First-principles data

Sc5SiSe5 (Cm) by DFT (r2SCAN) -> shear modulus 48 GPa, Young's modulus 116 GPa